Simulation summary

With rev-vdW-DF2, we obtain for a neutral Ru vacancy (11-fold site) in Ru6ZrP4 (P-6m2) (33-atom cell, from the pure elements) (remark: doubtful: it includes the strain energy of another functional's geometry) an E_f of 1.36 eV.
With GGA-PBEsol, we obtain for Li on the Ag site in Al7Ag (Fm-3m) (1 in 4) an electronic density of states near the Fermi level (within about 0.4 eV) of 0.372 states/eV per atom.
Calculations on MnCs2F2Cl4 (I4/mmm) with r²SCAN yield a maximum local spin moment of 2.675 Bohr magnetons.
With WC, we obtain for Te on the Sb site in AlGa2PSb2 (Cm) (1 in 10) (remark: doubtful: it includes the strain energy of another functional's geometry) an energy of substitution of 0.23 eV.
With GGA-PBEsol, we obtain for a (10-10) film of Ga3RhY2 (about 14 Å thick (on the ordered crystal's own axes), with Al for the outermost Ga) a calculated Eg of 0.00 eV.
With HSE06, we obtain for the (001) surface of InCa3N3 (Cmcm) (10.0 Å film) a calculated Eg of 1.12 eV.
Calculations on PbMg4Se5 (Imm2) with DD-PBE0 yield a calculated widest gap in the density of states around EF of 2.594 eV and a calculated occupied-unoccupied gap of 2.594 eV.
Calculations on Re substituting for Ta (site 3 of 3) in TaSe2 (P-6m2) (1 in 12) with rVV10 yield an energy of substitution of 1.00 eV.